Computed values

We ran r2SCAN on HSE06 geometries on the Va_Sn–Ta_Sn center in rutile tin dioxide [P42/mnm, #136] (charge -2, spin 1/2, about C1 symmetry, nucleus: Sn with 6 O at 2.06 to 2.08 Å, 3.57 Å from the atom with the most spin) and found that its atomic spin population (Voronoi partitioning) is -0.001 electrons.
When the band of the twist of SiH2 bonded to two O (mixed with the bend of OH bonded to two Zn; one mode per cell) at the reacting site after the step O-H* + O-SiH2(NEt2)* → (O)2SiH2* + HNEt2 (earlier: SiH2(NEt2)2 binds at O-H and loses NEt2 as HNEt2) on amorphous InGaZnO4 slab bearing 6.9 OH per square nanometer of surface (cell area 1.2 nm²) is calculated with GGA-PBEsol (remark: not checked against measurements; one small patch, and a learned potential made the glass; the product may have lower forms; rough, from few k-points), the sum of the two in-plane components of the infrared intensity per cell is 22 km/mol.